Computed values

Formula  Space group  Case  Theory  Remark  Result
Si(100)-(2×1) with H-Si-Si-H surface dimers (one H per dimer atom)  -  reaction Ru(chd)(CO)3 → Ru(chd)(CO)2* + CO (Ru(chd)(CO)3 = tricarbonyl(1,3-cyclohexadiene)ruthenium), 1.18 nm² cell, gas at 10 Pa  transition-state theory on ωB97M-V//r2SCAN+rVV10  r2SCAN+rVV10 missed its lab check on sticking probabilities  log10 of the net turnover frequency in s⁻¹ at 150 °C, neglecting competing reactions -11.9; log10 of the net turnover frequency in s⁻¹ at 250 °C, neglecting competing reactions -9.7; log10 of the net turnover frequency in s⁻¹ at 350 °C, neglecting competing reactions -8.1; log10 of the net turnover frequency in s⁻¹ at 450 °C, neglecting competing reactions -7.0
silver–tantalum neutral-atom pair in isolation  -  lowest electronic state found, relative to the separate atoms  scalar-relativistic MP2  not checked against measurements; lacks spin-orbit coupling, which matters here  pair potential V(r) at r = 1.8 Å 5.369 eV; pair potential V(r) at r = 2 Å 1.268 eV; pair potential V(r) at r = 2.2 Å -0.578 eV; pair potential V(r) at r = 2.4 Å -1.338 eV
gaseous PdCp(allyl)  -  -  ωB97M-V//PBE0-D3(BJ)  -  spin multiplicity of the ground state 1
Ru substituting for one Al atom at a depth of 2.2 Å in Al/Ir-terminated IrAl(110)  -  -  rev-vdW-DF2  -  Ru height above the topmost atoms of the clean surface -2.17 Å; displacement Δr of Ru from its nominal lattice site 0.07 Å; Ru–Ir nearest-neighbour distance 2.55 Å; Ru–Al nearest-neighbour distance 2.95 Å; q_Bader(Ru) 0.15 e; largest atomic displacement in the host lattice 0.11 Å
a-SiC:H (42 at.% H, Si₄₀C₄₄H₆₀)  -  reaction Si-H + HCl → Si-Cl + H2 of one molecule with one Si-H bond, at one 1.48 Å bond picked as typical, with the attacked Si bonded to H at 1.48, C at 1.92, C at 1.93 and C at 2.03 Å, and the leaving H to 1 Si  transition-state theory on r2SCAN+rVV10  not checked against measurements; the glass is a bond-switching model; no tunnelling or back reaction  log10 of the pre-exponential factor in s⁻¹ at 25 °C, including the zero-point contribution 13.6; log₁₀ of the elementary-step rate constant in s⁻¹ once the molecule has reached the bond, at 400 °C 2.1; log10 of the reaction rate per bond in s⁻¹ at 400 °C, in equilibrium with the gas at 1 bar -7.5; log10 of the pre-exponential factor in s⁻¹ at 400 °C, including the zero-point contribution 13.4; log₁₀ of the elementary-step rate constant in s⁻¹ once the molecule has reached the bond, at 900 °C 7.0; log10 of the reaction rate per bond in s⁻¹ at 900 °C, in equilibrium with the gas at 1 bar -1.6
Au 2-mer on clean Ge(100) reconstructed p(2×2) with buckled dimers  -  unreacted with the surface  GGA-PBEsol  the same calculation in r2SCAN+rVV10 missed its lab check; may include a change of the surface itself  energy of the heaped or upright form less the flat-lying form 1.54 eV
Mn-doped polar orthorhombic HfO₂ (Pca2₁) with Mn on 3.12% of cation sites and charge-compensating vacancies on 1.56% of O sites  -  stress-free, one quasi-random Hf31MnO63 cell  GGA-PBEsol  -  tr(ε^S)/3 (static, relative) 22.2; ε_11^S (static, a = long axis) 19.8; low-frequency dielectric constant along [010], clamped cell 24.0; clamped static relative permittivity along the polar axis c 22.8
transfer of one iodine atom from adsorbed Mo(NH₃)I to the Mo/N-terminated β-Mo₂N(001) surface to leave adsorbed Mo(NH₃)  -  -  RPBE//rev-vdW-DF2  -  barrier height from the adsorbed reactant to the transition state 0.04 eV
the reaction Ru(C2H5)Cp(CO)2(g) + 5/2 N2H4(g) → Ru(s) + C2H4(g) + 5 HCN(g) + 2 CO(g) + 11/2 H2(g)  -  -  ωB97M(2) with measured sublimation enthalpies  the same calculation in ωB97M-V missed its lab check  ΔH_r at 298 K 5.47 eV
acid dissociation equilibrium [In(C₂H₈N₂)(H₂O)₄]³⁺ ⇌ [In(C₂H₈N₂)(OH)(H₂O)₃]²⁺ + H⁺ in water  -  ligand, in any protonation state: ethylenediamine  r2SCAN-D4/SMD//B3LYP-D4 with no outer waters and a literature proton hydration energy  the same calculation in ωB97M-V/SMD missed its lab check; the method's mean absolute error on like measurements is 4.0 log units  pKa (25 °C) 0.1
non-crystalline In–Ga–Zn oxide with [In]:[Ga]:[Zn] = 1:3:6  -  O atom (bonded to 1 In and 3 Zn; 3.38 Å from the defect) at interstitial H (charge +1; as a hydroxyl; nearest metals Zn at 2.4 Å, Zn at 2.5 Å, Zn at 2.7 Å, Ga at 2.9 Å and In at 2.9 Å)  HSE06 on r2SCAN geometries  such values missed their lab check; a learned potential made the glass  ¹⁷O quadrupole coupling constant (C_Q) 3.87 MHz
Si–N bond-breaking reaction between H₃PO₄ and Si(OH)F₂-NHSiH₃ (silicon nitride in the cluster approximation) under aqueous conditions  -  3 further explicit waters, etchant at 1 mol/L, associative path  LC-ωPBE-D3(BJ)/SMD//B3LYP-D4  this method missed its lab check; ωB97M-V's Si-N barriers are far below those from measured etch rates  effective activation Gibbs energy at 25 °C (maximum rise above the lowest preceding minimum, reactants included) 27.2 kJ mol⁻¹; log10(k_Eyring/s⁻¹) per bond at 25 °C with 1 mol/L etchant 8.0
β-gallium(III) oxide  -  complex of a nitrogen dopant on an oxygen site and a missing oxygen atom, charge 0, spin 1/2, on the O site with 3 Ga at a mean 1.91 Å and the O site with 4 Ga at a mean 2.01 Å, about Cs symmetry, nucleus: O with 3 Ga at 1.83 to 1.94 Å, 4.3 Å from the atom with the most spin  HSE  this charge is never the stable one  ¹⁷O isotropic hyperfine coupling constant -8.78 MHz; A_dip(¹⁷O) (A∥ = A_iso + 2A_dip) -0.48 MHz; ¹⁷O nuclear quadrupole coupling e²Qq/h 5.26 MHz; nuclear quadrupole coupling asymmetry η 0.40; ∫(ρ↑ − ρ↓) dV over the atom's Voronoi cell 0.004 electrons; s-orbital spin population in the atom's PAW sphere 0.001 electrons
additional aluminum atom in the amorphous Ta₄N matrix  -  relaxed from the largest voids, mean over sites  PBEsol on r2SCAN geometries  not checked against measurements; a learned potential made the glass  formation energy in the Al-rich limit (bulk Al reference) -0.38 eV
InGaZnO₄ (amorphous, low density, 5.53 g/cm³)  -  Zn atom (bonded to 4 O; 3.88 Å from the defect) at interstitial H (charge +1; as a hydroxyl; nearest metals In at 2.6 Å, In at 2.7 Å, Zn at 2.8 Å, Zn at 3.0 Å and In at 3.1 Å)  HSE06 on r2SCAN geometries  such values missed their lab check; a learned potential made the glass  ⁶⁷Zn C_Q 22.6 MHz
the fifth intermediate in the aqueous cleavage of the Si-N bond of Si(NH2)2F-NHSiH3 (a cluster model of silicon nitride) by HF2⁻  -  4 further explicit waters, etchant at 1 mol/L, associative path; at this point: adduct  ωB97M-V/SMD//B3LYP-D4  -  Wiberg bond index (WBI) for the Si-N bond to the departing group 0.39; IAO charge on the central Si atom 1.84 e; IAO partial charge of the leaving nitrogen atom -0.92 e
gas-phase dissociative ionization e⁻ + BMeBr2 → BMeBr + Br⁺ + 2 e⁻  -  -  ωB97M-V//ωB97X-D3(BJ)  not checked against measurements  thermochemical reaction threshold ΔE(0 K) 16.10 eV
non-crystalline In–Ga–Zn oxide with [In]:[Ga]:[Zn] = 5:1:3  -  O atom (bonded to 3 In and 1 Zn at 1.92 to 2.30 Å), defect-free, quenched sample 2  LAK on r2SCAN geometries  such values missed their lab check; a learned potential made the glass  ¹⁷O quadrupole coupling constant (C_Q) 2.82 MHz
monoclinic STO  Cc, no. 9  -  r2SCAN+rVV10 with PBEsol's Born charges and ε∞  this method missed its lab check; functionals disagree on whether it's polar; the soft mode is very sensitive to the pseudopotentials; the cell is polar, so this may be a frozen ferroelectric's response; its symmetry isn't settled; omits the quantum motion that keeps real SrTiO3 non-polar  static dielectric constant (at 0 K) 650
gaseous Zr(NMe2)  -  name: (dimethylamido)zirconium  r2SCAN-D4//ωB97X-D3(BJ)  not checked against measurements; not a one-electron transition, so may not be a spectrum's first strong band  vertical electron detachment energy of the anion 0.62 eV
Sb substituting for one Ni atom at a depth of 0.5 Å in Ni/Si-terminated NiSi(111)  -  axes b < a < c  BEEF-vdW on rescaled rev-vdW-DF2 geometries  the same calculation in rev-vdW-DF2 missed its lab check on pure metals; a host atom moved far off its site; metastable, as the impurity lies lower away from the site; reference state: metastable, as a structure with a displaced host atom lies over 1 eV lower  energy of the impurity at this site relative to the same kind of site 4.0 Å deep (negative means more stable here) -3.33 eV
cubic zinc sulphide  F4̄3m, no. 216  decohesion between adjacent (110) planes, cut between atomic planes 1.91 Å apart, with Zn and S outermost on both sides  r²SCAN  not checked against measurements  relaxed work of separation W_sep in the 1×1 surface cell (both surfaces combined) 1.105 J/m^2; rigid decohesion energy (sum over both surfaces, no relaxation) 1.893 J/m^2; ideal cleavage strength (rigid separation) 13.6 GPa; crack opening at the maximum of the traction–separation curve 0.51 Å; unrelaxed work of separation per bond broken 1.22 eV
RhH(PF₃)₄ dissociation into RhH(PF₃)₃ and PF₃ on the Si-terminated (011) surface of MnP-type RhSi (lattice axes b < a < c)  -  -  r2SCAN+rVV10//rev-vdW-DF2  this method puts whole depositions too far uphill  Δ_rE for separately adsorbed species -2.60 eV
gaseous Si(iBu)F3  -  -  PBE0-D3(BJ)  -  μ 2.70 D; HOMO eigenvalue -9.27 eV; theoretical frontier orbital energy gap 8.94 eV; ZPE 346.0 kJ mol⁻¹; standard entropy S° at 298 K 410 J/(mol K); wavenumber of the strongest IR-active mode in the harmonic approximation 956 cm^-1